First-principles data

Sr₃Sc₂O₆ [Cmce] was studied in HSE06, where its computed E_g^dir equals 4.09 eV, its crystal density equals 4.52 g/cm^3 and its energy above the convex hull of competing phases equals 34 meV per atom.
SrW₂O₇ [P4/mmm] was studied in r2SCAN, where its computed E_g^dir equals 1.21 eV.
K₂ZnSb₂Te₅ [P2₁/m] was studied in HSEsol, where its computed E_g^dir equals 1.71 eV, its computed energy gap including spin-orbit interaction equals 1.24 eV, its crystal density equals 4.90 g/cm^3 and its energy above the convex hull of competing phases equals 29 meV per atom.
Within HSE06, half-Heusler LiMnAs is found to have a computed E_g^dir of 1.67 eV.